First-principles data

hexagonal NbSi2 (niobium disilicide) [P6222], vacancy-mediated Rh diffusion, substitutional on the Nb site, paired with V_Nb by optB86b-vdW on r²SCAN geometries (remark: not checked against measurements) -> solute–vacancy binding energy (positive = attractive) 0.31 eV
trigonal Ta2C (tantalum hemicarbide) [P-3m1], vacancy-mediated Zr diffusion, substitutional on the Ta site, paired with V_Ta by RPBE on r²SCAN geometries (remark: not checked against measurements) -> solute–vacancy binding energy (positive = attractive) 0.33 eV
WSi2 [I4/mmm], Ir migration by the vacancy mechanism, starting from Ir on Si's site and a vacancy of Si, whose lowest pair has Ir moved to W's site by r²SCAN (remark: not checked against measurements; may not be converged with the cell's size; the host rearranges differently round the pair and the lone vacancy) -> solute–vacancy binding energy (positive = attractive) 0.93 eV
OsAl [Pm-3m], V migration by the vacancy mechanism, on Al's site, paired with a vacancy of Al by optB86b-vdW on r²SCAN geometries (remark: not checked against measurements; a lower, disordered structure isn't counted; in the lowest pair an atom of Os has filled the Al vacancy and left its own site empty) -> solute–vacancy binding energy (positive = attractive) -0.01 eV
cubic HfC (hafnium monocarbide) [Fm-3m], vacancy-mediated Ge diffusion, substitutional on the Hf site, paired with V_Hf by RPBE on r²SCAN geometries (remark: not checked against measurements) -> solute–vacancy binding energy (positive = attractive) 2.20 eV
hexagonal Re (rhenium) [P63/mmc], vacancy-mediated K diffusion, substitutional on the Re site, paired with V_Re by r²SCAN (remark: not checked against measurements; may not be converged with the cell's size) -> solute–vacancy binding energy (positive = attractive) 2.09 eV
cubic CoSi2 (cobalt disilicide) [Fm-3m], vacancy-mediated Cd diffusion, substitutional on the Si site, paired with V_Si by PBEsol on r²SCAN geometries (remark: not checked against measurements; a structure wasn't relaxed in its final electronic state; the host rearranges differently round the pair and the lone vacancy) -> solute–vacancy binding energy (positive = attractive) 0.98 eV
ZrB2 [P6/mmm], Mn migration by the vacancy mechanism, on Zr's site, paired with a vacancy of Zr by PBEsol on r²SCAN geometries (remark: not checked against measurements; may not be converged with the cell's size) -> solute–vacancy binding energy (positive = attractive) 0.05 eV
cubic NbC (niobium(IV) carbide) [Fm-3m], vacancy-mediated Pd diffusion, substitutional on the Nb site, paired with V_Nb by RPBE on r²SCAN geometries (remark: not checked against measurements; the ideal crystal is unstable in this method) -> solute–vacancy binding energy (positive = attractive) 0.09 eV
tetragonal Ru2Al3 [I4/mmm], vacancy-mediated vanadium diffusion, substitutional on the Ru site, paired with V_Ru by RPBE on r²SCAN geometries (remark: not checked against measurements) -> solute–vacancy binding energy (positive = attractive) 0.16 eV
orthorhombic IrSi (iridium monosilicide) [Pnma], vacancy-mediated Ga diffusion, substitutional on the Si site, paired with a Si vacancy, b < a < c setting by PBEsol on r²SCAN geometries (remark: not checked against measurements) -> solute–vacancy binding energy (positive = attractive) 0.09 eV
hexagonal NbB2 (niobium diboride) [P6/mmm], vacancy-mediated W diffusion, substitutional on the Nb site, paired with V_Nb by optB86b-vdW on r²SCAN geometries (remark: not checked against measurements) -> solute–vacancy binding energy (positive = attractive) 0.16 eV
cubic ZrC (zirconium monocarbide) [Fm-3m], vacancy-mediated Mg diffusion, substitutional on the Zr site, paired with V_Zr by optB86b-vdW on r²SCAN geometries (remark: not checked against measurements) -> solute–vacancy binding energy (positive = attractive) 2.08 eV
MoC [P-6m2], Mg migration by the vacancy mechanism, on Mo's site, paired with a vacancy of Mo by PBEsol on r²SCAN geometries (remark: not checked against measurements) -> solute–vacancy binding energy (positive = attractive) 0.56 eV
hexagonal VN (vanadium mononitride) [P-6m2], vacancy-mediated Mg diffusion, on the V sublattice, in a pair with one V vacancy by r²SCAN (remark: not checked against measurements; a structure wasn't relaxed in its final electronic state) -> solute–vacancy binding energy (positive = attractive) 0.57 eV
Mo2C [Pbcn], Zn migration by the vacancy mechanism, on Mo's site, paired with a vacancy of Mo, axes a < c < b by optB86b-vdW on r²SCAN geometries (remark: not checked against measurements) -> solute–vacancy binding energy (positive = attractive) 0.23 eV